First-principles data

[harmonic transition-state theory on rev-vdW-DF2] CO2* → CO* + O* over Ru(0001) with a CO precoverage of 5.9 per nm², 1.02 nm² cell (remark: this method missed its lab check on clean surfaces' barriers; any barrier to entering the layer is left out): log10 of the reactive sticking coefficient at 300 °C, neglecting site blocking by the layer = -1.9
[harmonic transition-state theory on RPBE//rev-vdW-DF2] reaction Mo((CH3)3CN)2(N(CH3)2)2* → Mo((CH3)3CN)2(CH3NCH2)(N(CH3)2)* + H* on Mo(110) precovered with 3.4 N(CH3)2 per nm², 1.75 nm² cell (remark: the layer rearranges into a higher form than its reference, and a lower one may exist; may be too fast, as any rise to the separated fragments isn't counted): log10 of the reactive sticking coefficient at 300 °C, neglecting site blocking by the layer = -72.3
[harmonic transition-state theory on rev-vdW-DF2] the reaction O2* → 2 O* on Rh(111) precovered with 4.0 Cl per nm², 1.01 nm² cell (remark: this method missed its lab check on clean surfaces' barriers; any barrier to entering the layer is left out): log10 of the reactive sticking coefficient at 300 °C, neglecting site blocking by the layer = 0.0
[harmonic transition-state theory on RPBE//rev-vdW-DF2] N2H4* → NH2NH* + H* on Ir(111) at a MeCp precoverage of 1.9 nm⁻², 1.61 nm² cell (remark: any barrier to entering the layer is left out): log10 of the reactive sticking coefficient at 300 °C, neglecting site blocking by the layer = -8.3